Formula; Space group; Method; Result
AgCuZnF6; C2/c; r2SCAN+U; "principal component of the electric field gradient at the zinc site 1.99 ×10²¹ V/m²; η_Q(Zn) 0.94; Zn quadrupolar coupling magnitude 5.86 MHz; max. NQR freq. (Zn) 1.57 MHz"
Cs2NaMoF6; Fm-3m; r2SCAN+U; "E_hull 0.0 meV/atom; ρ 4.78 g cm⁻³"
orthorhombic AlCuPd₃; Cmcm, No. 63; r2SCAN; "Al quadrupolar coupling magnitude 0.905 MHz; max. NQR freq. (Al) 0.270 MHz"
Mg2Rh12P7; P-6; r2SCAN; "color coordinate L* 75; CIELAB a* (+ red, − green) 2; CIE 1976 b* coordinate -3; chroma (C*_ab) 3"
monoclinic PbMgS₂O₈; C2/m, No. 12; r2SCAN; "principal component of the electric field gradient at the sulfur site -0.79 ×10²¹ V/m²; η_Q(S) 0.79; S quadrupolar coupling magnitude 1.32 MHz; max. NQR freq. (S) 0.724 MHz"
SrHfTiIr2; I-4m2; r2SCAN; "single-crystal elastic constant C11 146 GPa; single-crystal elastic constant C12 131 GPa; single-crystal elastic constant C13 93.6 GPa; single-crystal elastic constant C33 170 GPa; single-crystal elastic constant C44 31.5 GPa; single-crystal elastic constant C66 44.7 GPa"
cubic ZrMnSr₂O₆; Fm3̄m, No. 225; r2SCAN+U; energy offset ΔE to the next same-spin valence band 0.00 eV
SrAgSb; P-62m; r2SCAN+rVV10; "interband ε_2 at 3 eV 17; interband ε_2 at 5 eV 5.5"
NaC4N3; P-1; r2SCAN; "carbon 2p occupation number per atom 2.5; C 2p-band center vs. VBM (occupied states) -5.52 eV; nitrogen 2p occupation number per atom 3.6; N 2p-band center vs. VBM (occupied states) -3.78 eV"
monoclinic Ti₅Mn₃CaSr₇O₂₄; Cm, No. 8; r2SCAN+U; energy offset ΔE to the next same-spin valence band 0.00 eV
tetragonal Fe₂ErGe₂; I4/mmm, No. 139; r2SCAN; "first-neighbor distance r(Fe–Ge) 2.45 angstrom; first-neighbor distance r(Er–Ge) 3.01 angstrom"
tetragonal PdNi₂MgN; P4/mmm, No. 123; r2SCAN; "Ni quadrupolar coupling magnitude 15.7 MHz; max. NQR freq. (Ni) 7.93 MHz; principal component of the electric field gradient at the nitrogen site -0.08 ×10²¹ V/m²; η_Q(N) 0.00; N quadrupolar coupling magnitude 0.037 MHz; max. NQR freq. (N) 0.028 MHz"